Formula & Symmetry & Theory & Result \\
\hline
Mg$_{30}$MnTiO$_{32}$ & P4/mmm, No. 123 & r2SCAN+U shifted to the HSE06 gap & calculated onset above band gap 1.01 eV; onset of direct absorption at 10 per μm 6.40 eV; direct absorption at 589 nm 0.00 per μm; efficiency of an ideal solar cell 0.5 μm thick by direct absorption 0.8 % \\
Mg$_{8}$Pd$_{2}$Ga & Cm, No. 8 & r2SCAN & nearest neighbours (Mg–Pd) 2.66 Å; nearest neighbours (Mg–Ga) 2.76 Å \\
Mg$_{4}$Pd$_{5}$Sb$_{4}$ & R3m, No. 160 & r2SCAN & plasma frequency 4.72 eV; rms Fermi velocity 6.82 ×10⁵ m/s; resistivity times mean free path 15.7 ×10⁻¹⁶ Ω m²; lowest plasma frequency 3.46 eV; highest plasma frequency 5.23 eV; resistivity times mean free path along best axis 12.8 ×10⁻¹⁶ Ω m² \\
BaSrSnO$_{4}$ & Cmcm, No. 63 & r2SCAN & formation energy -2.61 eV per atom \\
C$_{7}$H$_{2}$Ag$_{2}$O$_{6}$ & C2/c, No. 15 & r2SCAN+rVV10 & electrons per atom (filled shells, O 2p) 4.5; band centre from the valence band top (filled shells, O 2p) -4.46 eV \\
Y$_{3}$Ni$_{2}$Ga$_{9}$ & Immm, No. 71 & r2SCAN & unscreened plasma energy of free electrons 4.00 eV; least unscreened plasma energy over polarisations 2.69 eV; lowest plasmon 14.47 eV; sunlight absorbed by an opaque piece 42 %; daylight through a 10 nm film 18 %; width of hyperbolic range 0.00 eV \\
SrBiO$_{3}$ & R-3, No. 148 & HSE06 & calculated band gap 0.00 eV \\
FeCoAs4 & P2/m & r2SCAN & resistivity times mean free path along worst axis 189 ×10⁻¹⁶ Ω m²; spin polarisation of current 11 % \\
FeC$_{3}$O$_{3}$S & P-1, No. 2 & r2SCAN+rVV10 & electrons per atom (filled shells, Fe 3d) 6.9; band centre from the valence band top (filled shells, Fe 3d) -1.72 eV; electrons per atom (filled shells, C 2p) 2.2; band centre from the valence band top (filled shells, C 2p) -5.75 eV; electrons per atom (filled shells, O 2p) 4.4; band centre from the valence band top (filled shells, O 2p) -6.03 eV \\
VMnGa$_{2}$ & P4/mmm, No. 123 & r2SCAN & mean Bader charge (V) 0.63 e; mean Bader charge (Mn) 0.31 e; mean Bader charge (Ga) -0.47 e \\
CsMgAs & P4/nmm, No. 129 & r2SCAN+rVV10 shifted to the HSE06 gap & refractive index at long wavelengths 2.56; electronic permittivity 6.55; refractive index at 589 nm 2.89; birefringence at long wavelengths 0.049; birefringence at 589 nm 0.131; onset of direct absorption at 1 per μm 2.08 eV \\
CdSb2O4 & C2/m & r2SCAN+rVV10 shifted to the HSE06 gap & onset of direct absorption at 1 per μm 3.78 eV; calculated onset above band gap 0.41 eV; onset of direct absorption at 10 per μm 4.13 eV; direct absorption at 589 nm 0.00 per μm; efficiency of an ideal solar cell 0.5 μm thick by direct absorption 0.5 % \\
RbTl$_{2}$AuO$_{2}$ & Pnnm, No. 58 & r2SCAN+rVV10 & electron mass (along a) 0.47 m_e; electron mass (along b) 0.49 m_e; electron mass (along c) 1.2 m_e \\
DyRu2Ge2 & I4/mmm, No. 139 & r2SCAN & resistivity times mean free path along worst axis 19.2 ×10⁻¹⁶ Ω m² \\
Ti2CrGa & P4/mmm & r2SCAN & volume 14.8 Å³ per atom \\
YCo$_{4}$Ge$_{6}$ & I-42m, No. 121 & r2SCAN & shear modulus 67.4 GPa; Young's modulus 175 GPa; Poisson ratio 0.30; density 7.64 g/cm³; hydrostatic bulk modulus 144 GPa; universal anisotropy index 1.7 \\